Task: estimate the r²SCAN result for Li_Si in beta-Si₃N₄ (in the q = -3 charge state).
Answer: displacement of Li from the lattice site 0.06 Å